DFT results

bare α-Al₂O₃ (0001) substrate, P atom (bonded to 3 H, and to Al of the surface) of intact adsorbed PH3, coverage 0.73 per nm² by PBEsol ΔSCF on r²SCAN+rVV10 geometries (remark: not checked against measurements) -> P 2p3/2 XPS peak shift in binding energy, referenced to P with 3 bonded H neighbours in PH₃ vapour 0.61 eV
clean Ir(111), Hf atom (bonded to 4 Cl, and to 2 Ir of the surface) of intact adsorbed HfCl4, coverage 0.98 per nm² by PBEsol ΔSCF on r²SCAN+rVV10 geometries (remark: not checked against measurements; less sure for a transition metal in a compound) -> XPS chemical shift of Hf 4f7/2 vs. Hf bonded to 4 Cl in HfCl₄(g) (adsorbate-free surface work function added) -2.80 eV
β-ZrF₄(100) plus one ZrF₄ formula unit, ligand transfer F* + Hhfac → hfac* + HF, which hands hfac to the added Zr atom (originally bonded to 6 F), 1.54 nm² cell by rev-vdW-DF2//r²SCAN+rVV10 (remark: not checked against measurements) -> adsorption energy E_ads prior to reaction, with negative values for exothermic adsorption -0.90 eV, ΔE (separated reactants → separated products) -0.36 eV, energy of the adsorbed products relative to the separated reactants, before desorption 0.09 eV
orthorhombic Sb2Se3 in Pnma, Y on Sb's site, on the 4c site with 6 Se neighbours at a mean 2.95 Å by HSE06 hybrid DFT (remark: the carriers may be the host's own) -> (0/2+) defect level above the top of the valence band 0.32 eV, (0/2+) defect level below the bottom of the conduction band 1.14 eV
gas-phase reaction Ta(tBu)F4 → TaF4 + tBu by PBE0-D3(BJ) -> bond dissociation enthalpy (BDE) at 298 K 235.4 kJ mol⁻¹, entropy of reaction at 298 K and 1 bar 191 J/(mol K)
reaction H2* → 2 H* on Ru(0001) precovered with 1.3 cymene per nm², 1.59 nm² cell, cymene: p-cymene by rev-vdW-DF2 -> length of the breaking H-H bond at the TS 1.11 Å, ν_imag of the transition state (magnitude, slab frozen) 644 cm^-1, total net Bader charge of the adsorbed species in the TS geometry -0.14 e
the reaction NH* → H* + N* on Ni/Si-terminated NiSi(010) (axes b < a < c) by optB88-vdW//rev-vdW-DF2 (remark: the same calculation in rev-vdW-DF2 missed its lab check) -> forward activation barrier from the adsorbed reactant 1.39 eV
amorphous SiO₂ surface with an OH density of 4.1 nm⁻², reaction C7H18NO2Si* + H* → C3H9N + C4H10O2Si* at a full inhibitor layer of (3-aminopropyl)triethoxysilane (bound by APTES + H* → SiC7H18NO2* + C2H6O; 1.4 per nm²), 1.45 nm² cell by transition-state theory on HSE06-D3(BJ)//r²SCAN+rVV10 (remark: r2SCAN+rVV10 missed its lab check on layers' densities and losses; a higher saddle may lie on the way; one patch of a glass that a learned potential made; the saddle covers only part of the step; the slab has a lower form) -> log₁₀ of the net reaction rate per surface site (s⁻¹) at 150 °C, side reactions ignored -15.6, log₁₀ of the net reaction rate per surface site (s⁻¹) at 250 °C, side reactions ignored -9.9, log₁₀ of the net reaction rate per surface site (s⁻¹) at 350 °C, side reactions ignored -6.1, log₁₀ of the net reaction rate per surface site (s⁻¹) at 450 °C, side reactions ignored -3.3
gas-phase reaction Bi(NHMe)3 → BiH(NHMe)2 + HN=CH2 by CCSD(T)//PBE0-D3(BJ) (remark: not checked against measurements) -> reaction enthalpy at 298 K 103.2 kJ mol⁻¹
full-Heusler YPd₂Sn by RPBE + Boltzmann transport with electron-phonon scattering (remark: the same calculation in r2SCAN missed its lab check; the lattice has imaginary phonons at 295 K in one or more functionals) -> resistivity due to electron-phonon scattering at 295 K 85.3 μΩ·cm, electron mean free path at 295 K, ρλ/ρph 1.66 nm
amorphous form of InGaZnO₄, O atom (bonded to 1 Ga and 2 Zn at 1.84 to 1.98 Å), defect-free, quenched sample 4 by r²SCAN with semicore states (remark: such values missed their lab check; a learned potential made the glass) -> ¹⁷O C_Q 4.12 MHz
clean W(110), reaction [C5H4N]* + Hf(NEtMe)4 → NEtMe* + [C5H4N]Hf(NEtMe)3* (Hf(NEtMe)4 = tetrakis(ethylmethylamido)hafnium) at a full inhibitor layer of pyridine (bound by pyridine → C5H4N* + ½ H2; 4.7 per nm²), less one molecule per cell,, 1.48 nm² cell by r²SCAN+rVV10 (remark: not checked against measurements; from a constrained structure, not a true saddle) -> apparent activation energy relative to the separated reactants 1.22 eV, activation energy Ea referenced to the adsorbed state 2.36 eV
the reaction CCHC* → CHC* + C* on Co(0001) by RPBE//rev-vdW-DF2 (remark: the barrier may be too low, as DFT didn't follow the whole path) -> forward activation barrier from the adsorbed reactant 1.20 eV
gaseous YH, name: yttrium monohydride by ωB97X-D3(BJ) -> Y–H distance 1.926 Å
SiH2Cl2 adsorbed on θ-TaN(0001), with a full layer of NH in the places of the next N, coverage 1.12 per nm², intact by r²SCAN+rVV10 (remark: an idealized termination) -> deformation energy of the substrate 0.01 eV, adsorbate deformation energy 0.00 eV, E_int between the deformed adsorbate and surface -0.37 eV, nonlocal dispersion component of E_ads -0.27 eV, change in zero-point energy upon adsorption 0.01 eV, top harmonic vibrational wavenumber of the adsorbate 2274 cm^-1
m-hafnium(IV) oxide, Ru_Hf, charge +2, spin 1, about C1 symmetry, nucleus: O with 1 Ru at 2.03 Å and 3 Hf at 2.22 to 2.35 Å, 2.03 Å from the atom with the most spin by PBEsol on HSE06 geometries -> isotropic ¹⁷O hyperfine constant A_iso -3.45 MHz, anisotropic ¹⁷O hyperfine coupling constant b (A∥ = a + 2b) 4.75 MHz, oxygen-17 quadrupole coupling constant (QCC) -5.24 MHz, Voronoi atomic spin population ρ 0.100 electrons